First-principles data

Task: estimate the rMS-RPBEl result for VGe (#198).
Answer: average DOS within approximately ±0.2 eV of the Fermi level 0.511 states/eV per atom

Q: What does HSE06 give for the (11-20) surface of Na2ScO6I (R-3) (8.2 Å film)?
A: The calculated minimum direct band gap is 2.527 eV.

Q: What does MS-B86bl give for a substitutional Ge impurity at the In site (site 2 of 2) in In$_{4}$GaAlN$_{6}$ (#146) (1 in 8) (remark: doubtful: it includes the strain energy of another functional's geometry)?
A: The substitutional energy is 0.56 eV.

Task: estimate the r²SCAN+SOC result for HfZrN$_{2}$O (#107) (remark: doubtful).
Answer: directional harmonic mean hole mass ⟨1/m$_{h}$*⟩⁻¹ 0.603 m_0

Task: estimate the r²SCAN result for a neutral La interstitial in La$_{2}$ZrPd$_{9}$ (#123) (24-atom cell, from the pure elements) (remark: doubtful: two programs disagree under PBEsol).
Answer: E$_{f}$ 4.78 eV

Task: estimate the r²SCAN result for NaLi3H12Si8O24 (P1).
Answer: ΔH$_{f}$ -2.19 eV per atom

Task: estimate the r²SCAN result for the (110) surface of NiAlGe (F-43m) (9.9 Å film).
Answer: E$_{vac}$ − E$_{F}$ 4.73 eV

Q: What does PBEsol give for the (100) surface of Y$_{2}$Pd$_{2}$Cu$_{3}$ (#12) (8.9 Å film)?
A: The γ$_{surf}$ is 1.39 J/m2.

Q: What does PET-OMat-S (machine-learned potential) give for Ag$_{3}$Rh$_{3}$Co$_{6}$Al$_{4}$ (#8)?
A: The compression modulus is 150 GPa.

Task: estimate the PET-MAD-S 1.6 (machine-learned potential) result for a substitutional Zn impurity at the In site (site 2 of 3) in InGaN$_{2}$ (#6) (1 in 6).
Answer: substitutional energy 0.90 eV

Task: estimate the r²SCAN result for C substituting for N (site 7 of 8) in Ti5Cr3N8 (P4mm) (6.25% C).
Answer: average DOS within approximately ±0.4 eV of the Fermi level 0.368 states/eV per atom, spin polarization ratio near the Fermi energy 2.15 %, net μ$_{spin}$ per cell 15.22 μB and largest local magnetic moment (spin contribution) 2.474 μB

Task: estimate the r²SCAN result for Ta2NbMo3 (P4/mmm).
Answer: average DOS within approximately ±0.2 eV of the Fermi level 0.654 states/eV per atom

Task: estimate the HSE06 result for BeZnTe$_{2}$ (#115).
Answer: a 4.149 Å and cell length c 5.941 Å

Q: What does PBEsol give for the (110) surface of Sb$_{2}$OS$_{2}$ (antimony oxysulfide) (#36) (11.1 Å film)?
A: The CBM depth below vacuum is 4.08 eV.

Q: What does RS-DDH give for a neutral K-site vacancy in elpasolite K$_{2}$NaCrF$_{6}$ (30-atom cell)?
A: The calculated max. energy gap near E$_{F}$ is 5.377 eV, the calculated E$_{gap}$ (HOMO-LUMO) is 0.000 eV, the net μ$_{spin}$ per cell is 8 μB and the largest local magnetic moment (spin contribution) is 2.577 μB.

Q: What does r²SCAN give for a substitutional Re impurity at the Mo site in MoPt$_{3}$ (#123) (1 in 9)?
A: The a is 2.749 Å, the cell length c is 8.046 Å, the average distance from the dopant site to its 12 nearest neighbors is 2.731 Å and the atomic volume change ΔΩ/Ω$_{0}$ is -0.149 %.

Q: What does r²SCAN give for the (110) surface of rock-salt InAs (Fm-3m) (16.0 Å film)?
A: The E$_{vac}$ − E$_{F}$ is 4.74 eV.
In experiments on InAs (F-43m), the work function is 4.9 eV (single crystal, (110) face, n-type).

Q: What does PBEsol give for a neutral Pt-site vacancy in Fe$_{3}$Pt (#223) (32-atom cell, Fe-rich)?
A: The E$_{f}$ is 2.90 eV.

Q: What does GAM give for the (10-11) surface of Li2CaAg2As2 (R-3m) (11.2 Å film) (remark: doubtful: it includes the strain energy of another functional's geometry)?
A: The γ$_{surf}$ is 0.57 J/m2.

Task: estimate the r²SCAN+D4 result for the (11-20) surface of HgZnO2 (R-3m) (8.0 Å film).
Answer: CBM depth below vacuum 4.17 eV

Task: estimate the r²SCAN result for the (11-20) surface of Sc2ZrN2 (R-3m) (9.6 Å film).
Answer: E$_{vac}$ − E$_{F}$ 3.03 eV

Q: What does HSEsol give for PtAg$_{3}$ (#221)?
A: The average DOS within approximately ±0.4 eV of the Fermi level is 0.235 states/eV per atom.

Task: estimate the r²SCAN result for a substitutional Ga impurity at the Zn site in CdHg$_{2}$ZnTe$_{4}$ (#111) (1 in 4).
Answer: a 6.470 Å, cell length c 6.483 Å, average distance from the dopant site to its 4 nearest neighbors 2.691 Å and atomic volume change ΔΩ/Ω$_{0}$ 1.130 %

Q: What does HSE06 give for a (100)-cut slab of InAl$_{2}$P$_{2}$As (about 8 Å thick (on the ordered crystal's own axes), with N for the outermost As)?
A: The calculated bandgap is 1.14 eV.

Task: estimate the HSE06 result for the (110) surface of NbPtSi (#62) (9.8 Å film) (remark: doubtful: it includes the strain energy of another functional's geometry).
Answer: γ$_{surf}$ 2.46 J/m2

Q: What does r²SCAN+rVV10 give for a substitutional S impurity at the P site (site 3 of 4) in In$_{4}$Al$_{3}$P$_{4}$As$_{3}$ (#8) (1 in 12) (remark: doubtful)?
A: The substitutional energy is 0.27 eV.

Task: estimate the OFR2 result for HfZr$_{2}$Ti$_{5}$N$_{8}$ (#160).
Answer: average DOS within approximately ±0.4 eV of the Fermi level 0.403 states/eV per atom

Task: estimate the r²SCAN+SOC result for the (110) surface of MgZrZn2 (P4/mmm) (4.4 Å film).
Answer: calculated bandgap 0.00 eV

Q: What does MS-B86bl give for the (11$\bar{2}$0) surface of V$_{3}$Mo$_{2}$ (#166) (4.2 Å film)?
A: The E$_{vac}$ − E$_{F}$ is 4.40 eV.

Q: What does r²SCAN+SOC give for Hf$_{2}$CSn (#160)?
A: The average DOS within approximately ±0.2 eV of the Fermi level is 0.329 states/eV per atom and the average Fermi velocity is 6.717 10⁵ m/s.

Q: What does r²SCAN give for a substitutional vanadium impurity at the S site in tavorite LiFeSO$_{4}$F (1 in 4)?
A: The substitutional energy is -4.05 eV.

Q: What does LDA give for the (11$\bar{2}$0) surface of AlGeP (#156) (3.9 Å film)?
A: The VBM depth below vacuum is 5.33 eV.